According to r2SCAN meta-GGA, Ru on Si's site in NiSi2 (Fm-3m) (rich limits set by the pure elements or spontaneous vacancies, ignoring other compounds) (remark: not checked against measurements) has a Ru impurity formation energy in the Ni-rich limit, referenced to bulk Ru of -0.51 eV and a Ru impurity formation energy in the Si-rich limit, referenced to bulk Ru of -0.34 eV.

At the r2SCAN meta-GGA level, Pt on C's site in V2AlC (P63/mmc) (remark: not checked against measurements) shows a Pt impurity formation energy, referenced to bulk Pt and diamond of 5.50 eV.

According to PBE0-D3(BJ) on r2SCAN+rVV10 geometries, one HF molecule in a-SiOₓ (x = 1.75, Si40O70 model) (energetically preferred site in one glass model, centered 2.54 Å from the nearest atom of the unperturbed network, closest approach H–O at 1.63 Å) (remark: not checked against measurements; the glass is a bond-switching model) has a solution energy (relative to the free gas, negative if bound) of -0.40 eV.

According to RPBE, vacancy-trapped helium in cubic Co (#225) (ferromagnetic, He in a vacancy with 12 Co neighbours, vacancy formation energy included, referenced to He gas) (remark: not checked against measurements) has an energy of solution ΔE_sol (ZPE not included) of 3.80 eV and a dissolution energy including zero-point vibrational energy of 3.88 eV.

At the RPBE on r2SCAN geometries level, Pd on Ti's site in Ti2AlC (P63/mmc) (remark: not checked against measurements) shows a Pd impurity formation energy, referenced to bulk Pd and bulk Ti of 2.11 eV.

According to optB86b-vdW on r2SCAN geometries, substitutional Sn on the P site (Sn_P) in hexagonal MoP (#187) (chemical-potential range limited by precipitation of the pure elements or by vacancies forming spontaneously, without other compounds as competing phases) (remark: not checked against measurements) has a Sn impurity formation energy in the Mo-rich limit, referenced to bulk Sn of 1.71 eV and a Sn impurity formation energy in the P-rich limit, referenced to bulk Sn of 3.08 eV.

At the RPBE on r2SCAN geometries level, Ga on Al's site in Ni2Al3 (P-3m1) (the lowest of the inequivalent sites, rich limits set by the pure elements or spontaneous vacancies, ignoring other compounds) (remark: not checked against measurements) shows a Ga impurity formation energy in the Ni-rich limit, referenced to bulk Ga of -0.68 eV and a Ga impurity formation energy in the Al-rich limit, referenced to bulk Ga of 0.32 eV.

According to optB86b-vdW on r2SCAN geometries, Fe at an interstitial site (Fe_i) in hexagonal Ti2AlN (#194) (remark: not checked against measurements) has a solution energy of Fe relative to bulk Fe of 1.84 eV.

According to r2SCAN on r2SCAN+rVV10 geometries, one Cl2 molecule in methyl-terminated OSG (SiCOH) with Me/Si = 1.0 (Si22C22O33H66 cell) (energetically preferred site in one glass model, centered 2.2 Å from the nearest atom of the unperturbed network, closest approach Cl–O at 2.58 Å) (remark: not checked against measurements; the glass is a bond-switching model; for the intact gas, which may also react with the glass) has a solution energy (relative to the free gas, negative if bound) of -0.03 eV.

According to PBEsol on rescaled r2SCAN geometries, S at an interstitial site (S_i) in orthorhombic IrSi (#62) (lowest-energy configuration, first shell of S: 1 Si + 3 Ir, host Si no longer on lattice sites, S chemical potential from S2 gas) (remark: not checked against measurements) has an energy of solution ΔE_sol (ZPE not included) of 2.08 eV and a solution energy with zero-point vibrational energy (ZPVE) evaluated at the r2SCAN level of 2.14 eV.

According to PBEsol on rescaled r2SCAN geometries, Br bound to the W vacancy in hexagonal WC (#187) (Br adjacent to 6 C and 2 W, including the cost of creating the W vacancy, relative to gas-phase Br2 and pure tungsten) (remark: not checked against measurements) has an energy of solution ΔE_sol (ZPE not included) of 8.83 eV and a solution energy with zero-point vibrational energy (ZPVE) evaluated at the r2SCAN level of 8.85 eV.

At the RPBE on r2SCAN geometries level, substitutional Ca on the Ta site (Ca_Ta) in trigonal Ta2N (#162) (remark: not checked against measurements) shows a Ca impurity formation energy, referenced to bulk Ca and bulk Ta of 1.55 eV.

According to PBE0-D3(BJ) on r2SCAN+rVV10 geometries, one N2 molecule in glassy GeSe2 (energetically preferred site in one glass model, centered 1.89 Å from the nearest atom of the unperturbed network, closest approach N–Se at 3.34 Å) (remark: not checked against measurements; a learned potential made the glass; counted from a lower form of the glass) has a solution energy (relative to the free gas, negative if bound) of -0.22 eV.

According to RPBE on r2SCAN geometries, substitutional Y on the Ti site (Y_Ti) in orthorhombic TiSi2 (#63) (remark: not checked against measurements) has an Y impurity formation energy, referenced to bulk Y and bulk Ti of 1.08 eV.

According to r2SCAN meta-GGA, Cl bound to the Al vacancy in tetragonal NbAl3 (#139) (lowest-energy Al site, Cl coordinated by 4 Nb and 8 Al, vacancy formation energy included, Cl from HCl releasing H2, Al referenced to the pure element) (remark: not checked against measurements) has an energy of solution ΔE_sol (ZPE not included) of 4.04 eV and a dissolution energy including zero-point vibrational energy of 4.02 eV.

At the PBEsol on r2SCAN geometries level, substitutional Pt on the Ti site (Pt_Ti) in hexagonal TiB2 (#191) (remark: not checked against measurements; may not be converged with the cell's size) shows a Pt impurity formation energy, referenced to bulk Pt and bulk Ti of 5.92 eV.

According to PBEsol on rescaled r2SCAN geometries, C at an interstitial site (C_i) in cubic HfN (#225) (most stable configuration, C chemical potential from CH4 (reactant) and H2 (product)) (remark: not checked against measurements) has an energy of solution ΔE_sol (ZPE not included) of 5.65 eV and a solution energy with zero-point vibrational energy (ZPVE) evaluated at the r2SCAN level of 5.12 eV.

According to RPBE on r2SCAN geometries, Ge on W's site in WN (Pm-3m) (remark: not checked against measurements) has a Ge impurity formation energy, referenced to bulk Ge and bulk W of 3.84 eV.

According to optB86b-vdW on r2SCAN geometries, substitutional Co on the Os site (Co_Os) in cubic OsAl (#221) (chemical-potential range limited by precipitation of the pure elements or by vacancies forming spontaneously, without other compounds as competing phases) (remark: not checked against measurements) has a Co impurity formation energy in the Os-rich limit, referenced to bulk Co of -0.27 eV and a Co impurity formation energy in the Al-rich limit, referenced to bulk Co of -1.01 eV.

According to DD-PBE0 on r2SCAN geometries, a single Mo impurity atom in low-density glassy SiO2 (charge state 0, averaged over the lowest-energy site in each cell) (remark: not checked against measurements; the glass is a bond-switching model) has an E_sol vs. isolated Mo atom of -0.34 eV.

According to PBEsol on r2SCAN geometries, Mn on Mo's site in MoC (P-6m2) (rich limits set by the pure elements or spontaneous vacancies, ignoring other compounds) (remark: not checked against measurements) has a Mn impurity formation energy in the Mo-rich limit, referenced to bulk Mn of 0.93 eV and a Mn impurity formation energy in the C-rich limit, referenced to bulk Mn of 0.48 eV.

At the PBEsol on r2SCAN geometries level, substitutional Ag on the C site (Ag_C) in cubic ZrC (#225) (chemical-potential range limited by precipitation of the pure elements or by vacancies forming spontaneously, without other compounds as competing phases) (remark: not checked against measurements) shows an Ag impurity formation energy in the Zr-rich limit, referenced to bulk Ag of 3.36 eV and an Ag impurity formation energy in the C-rich limit, referenced to bulk Ag of 4.33 eV.

According to PBEsol on r2SCAN geometries, substitutional Pd on the Zr site (Pd_Zr) in orthorhombic ZrSi2 (#63) (chemical-potential range limited by precipitation of the pure elements or by vacancies forming spontaneously, without other compounds as competing phases) (remark: not checked against measurements) has a Pd impurity formation energy in the Zr-rich limit, referenced to bulk Pd of 2.65 eV and a Pd impurity formation energy in the Si-rich limit, referenced to bulk Pd of 0.37 eV.

At the PBEsol on rescaled r2SCAN geometries level, C trapped at a vacancy of Al in TiAlN2 (I41/amd) (C next to 1 N, host N displaced off the lattice sites, including the vacancy's formation, C taken from diamond, removed Al referred to the pure element) (remark: not checked against measurements; a site further from the vacancy may bind it more) shows an energy of solution ΔE_sol (ZPE not included) of 6.27 eV.

According to r2SCAN+rVV10 on r2SCAN geometries, rhodium interstitial in amorphous SrTiO3 (charge +3, Fermi level at the gap centre, ⟨lowest-energy site⟩ averaged over the simulation cells) (remark: not checked against measurements; a learned potential made the glass) has an E_sol (ref. bulk Rh) of 2.07 eV and an E_sol vs. isolated Rh atom of -3.71 eV.

At the optB86b-vdW on r2SCAN geometries level, substitutional La on the Ti site (La_Ti) in cubic TiC (#225) (remark: not checked against measurements) shows a La impurity formation energy, referenced to bulk La and bulk Ti of 7.11 eV.

At the r2SCAN+rVV10 on rescaled r2SCAN geometries level, O at an interstitial site (O_i) in hexagonal NbN (#187) (energetically preferred site, O with 3 Nb and 6 N neighbors, referenced to O2 gas) (remark: not checked against measurements) shows an energy of solution ΔE_sol (ZPE not included) of 0.08 eV and a solution energy with zero-point vibrational energy (ZPVE) evaluated at the r2SCAN level of 0.15 eV.

According to r2SCAN+rVV10 on r2SCAN geometries, molybdenum interstitial in hydrogenated silicon nitride glass (SiN:H), 20 at.% hydrogen (charge +1, Fermi level at the gap centre, ⟨lowest-energy site⟩ averaged over the simulation cells) (remark: not checked against measurements; the glass is a bond-switching model) has an E_sol (ref. bulk Mo) of 2.35 eV and an E_sol vs. isolated Mo atom of -3.64 eV.

At the r2SCAN meta-GGA level, substitutional Ga on the Si site (Ga_Si) in hexagonal TaSi2 (#180) (chemical-potential range limited by precipitation of the pure elements or by vacancies forming spontaneously, without other compounds as competing phases) (remark: not checked against measurements) shows a Ga impurity formation energy in the Ta-rich limit, referenced to bulk Ga of -0.38 eV and a Ga impurity formation energy in the Si-rich limit, referenced to bulk Ga of 0.30 eV.

According to RPBE on rescaled r2SCAN geometries, S trapped at a vacancy of Mo in MoN (Pnma) (S next to 5 Mo and 4 N, host N displaced off the lattice sites, including the vacancy's formation, S taken from S2 gas, removed Mo referred to the pure element) (remark: not checked against measurements; the defect's cell may have distorted, which slightly raises its energy) has an energy of solution ΔE_sol (ZPE not included) of 2.99 eV and a solution energy with zero-point vibrational energy (ZPVE) evaluated at the r2SCAN level of 3.04 eV.

At the RPBE on r2SCAN geometries level, Cd on a lattice site (Cd_Ti) in hexagonal Ti (#194) (remark: not checked against measurements) shows a solution energy of Cd relative to bulk Cd of 0.27 eV.

At the HSE06 on r2SCAN geometries level, an extra Rh atom in amorphous SiO2 of ordinary density, built by bond switching (charge 0, mean over cells' lowest sites) (remark: not checked against measurements; the glass is a bond-switching model) shows an E_sol vs. isolated Rh atom of -1.16 eV.